DFT results

When the reaction SiMe3(NMe2) → SiMe3* + NMe2* (SiMe3(NMe2) = (dimethylamino)trimethylsilane) on Ru(10-10) (clean surface) (0.92 nm² supercell, gas pressure 10 Pa) is calculated with transition-state theory on rev-vdW-DF2//r2SCAN+rVV10 (remark: this method missed its lab check on sticking probabilities; its electronic state is in doubt; r2SCAN+rVV10's magnetism here may be an artefact; the product can fall back, so it assumes a further step that takes 1 s; with estimated vibrations), the base-10 logarithm of the per-site net rate in s⁻¹ at 150 °C, assuming no competing reactions is 0.7, the base-10 logarithm of the per-site net rate in s⁻¹ at 250 °C, assuming no competing reactions is 2.2, the base-10 logarithm of the per-site net rate in s⁻¹ at 350 °C, assuming no competing reactions is -0.2 and the base-10 logarithm of the per-site net rate in s⁻¹ at 450 °C, assuming no competing reactions is -2.2.
We ran ωB97M-V without VV10//ωB97X-D3(BJ) on gaseous BuPO3H2 (name: butylphosphonic acid) and found that its μ_tot is 1.51 D and its static electronic polarizability (α_xx + α_yy + α_zz)/3 is 12.5 Å³.
When the band of the symmetric Al-O stretch of O bonded to two Al and Hf (mixed with the Hf-O stretch of O bonded to two Al and Hf; skeletal bend at Al bonded to six O; one mode per cell) at the reacting site after the step O-H* + Hf(OMe)4 → O-Hf(OMe)3* + MeOH on hydroxylated α-Al2O3(0001) surface with 15.3 bridging OH groups per nm² (1.4 nm² supercell) is calculated with rev-vdW-DF2 (remark: not checked against measurements; the product may have lower forms; less sure, as it couples to atoms that were held), the surface-normal component of the infrared intensity per cell is 130 km/mol.
We ran r2SCAN+rVV10 on a gain peak (mostly the N-H stretch of hydrogen-bonded NH2 bonded to Hf and Si) in the infrared difference spectrum (after less before, reacting groups only, field normal to the surface, 20 cm-1 line width) of the step N-HfCl3* + NH3 → N-HfCl2(NH2)* + HCl (earlier: HfCl4 binds at N-H and loses Cl as HCl) on β-Si3N4(0001) with NH2 and NH coverages of 6.0 and 6.0 nm⁻² (1.5 nm² supercell) (remark: such values missed their lab check in r2SCAN+rVV10; the product may have lower forms) and found that its harm. freq. is 3194 cm-1.
We ran PBEsol on r2SCAN+rVV10 geometries on a free-standing (011) slab of monoclinic (P21/c) Hf0.5Zr0.5O2 with 8 cation layers (alternating Hf and Zr planes, 1 H2O adsorbed per 38 Å² cell on each surface) (remark: not checked against measurements; sensitive to the arrangement of H) and found that its magnitude of the vacuum potential step across the slab is 0.00 eV.
We ran ωB97M-V//ωB97X-D3(BJ) on the gas-phase dissociation HfCl3(OPh)⁻ → HfCl2(OPh) + Cl⁻ (remark: not checked against measurements) and found that its reaction energy for dissociation at 0 K is 2.64 eV.
When the titanium–carbon complex (Ti_Si–C_Si) in 4H-SiC in P63mc, #186 (4H polytype, charge 0, C1 symmetry, local vibrational mode: the 5th highest of 5 found about its light atoms, mostly of atoms other than the defect's C, in a phonon gap) is calculated with r²SCAN (remark: the defect has a further local mode, which wasn't calculated), the modal kinetic energy fraction (one C at 1.70 Å from the defect C) is 0.46, the modal kinetic energy fraction (one C at 1.69 Å from the defect C) is 0.16 and the proportion of the vibrational mode's kinetic energy localised on the carbon of the defect is 0.10.
When a Ga atom (neighbours O at 1.83, 1.84 and 1.87 Å; H at 1.98 Å; nearest metal Ga at 2.92 Å; 1.98 Å from the defect) with the most spin in its sphere at an O vacancy holding two H (charge +1; as H2; the missing O was bonded to 3 Ga; nearest metals Ga at 1.8 Å, Ga at 2.2 Å, Ga at 2.3 Å, Ga at 3.3 Å and In at 3.4 Å) in amorphous In-Ga oxide (In:Ga = 1:1) is calculated with HSE06 on r2SCAN geometries (remark: not checked against measurements; a learned potential made the glass; it may ionize in a larger cell; this method's Ga and In couplings were 30 to 70% too small in two measured radicals; the isotropic part lacks core polarization; this form is never the stable one in HSE06), the isotropic ⁶⁹Ga hyperfine interaction A_iso is 1274 MHz, the smallest-magnitude principal component of the ⁶⁹Ga HFC tensor is 1224 MHz, the ⁶⁹Ga hyperfine coupling A_yy (intermediate-magnitude principal value) is 1225 MHz and the ⁶⁹Ga HFC tensor principal value of greatest magnitude is 1375 MHz.
We ran rev-vdW-DF2 on the reaction MoCp2* → Mo(Cp)* + (Cp)* on Mo(110) and found that its transition-state Mo–C bond length for the bond being broken is 3.42 Å, its abs(ν_imag) at the TS, rigid slab is 43 cm-1, its net Bader charge on the adsorbate in the activated complex is -0.91 e and its ZPE difference between transition state and initial state is 0.07 eV.
We ran RPBE//rev-vdW-DF2 on HCHO adsorbed on Co/Si-terminated CoSi(100) (remark: the same calculation in rev-vdW-DF2 missed its lab check on binding energies) and found that its harmonic Gibbs free energy of adsorption at 10 Pa and 200 °C is 0.47 eV, its harmonic Gibbs free energy of adsorption at 10 Pa and 300 °C is 0.73 eV and its harmonic Gibbs free energy of adsorption at 10 Pa and 400 °C is 0.98 eV.
We ran a mean-field microkinetic model on optB88-vdW//rev-vdW-DF2 (worse than guessing on published processes) on the NiSi film grown by thermal ALD from sequential Ni(CH2CHCH2)2 and SiH3CH3 exposures, in that order, on Ni/Si-terminated NiSi(111) (doses: 10 Pa for 2 s then 100 Pa for 10 s, with 5 s purges) (remark: this model missed its lab check; growth from the precursor alone may be false; the model has no sink for the precursor's carbon, so any that stays limits growth; unlimited, CVD-like growth from an endless supply of gas, off the film's composition, with solid C favoured; not yet steady) and found that its net Ni growth per cycle at 300 °C is 0.25 atoms/nm² and its net Si growth per cycle at 300 °C is 0.025 atoms/nm².
We ran ωB97X-D3(BJ) on gaseous SbH2(OEt)⁻ (doublet, anion of: ethoxodihydridoantimony) and found that its highest Hirshfeld spin population on one terminal hydrogen atom bound to the central antimony is 0.08 and its ethoxy group spin population (Hirshfeld) is 0.17.